amorphous InGaZnO4, O atom (bonded to 1 In and 3 Zn at 1.93 to 2.36 Å), non-defective cell, melt-quench realization 8 by HSE06 on r²SCAN geometries (remark: such values missed their lab check; a learned potential made the glass) => ¹⁷O quadrupole coupling C_Q (eQV_zz/h) 1.97 MHz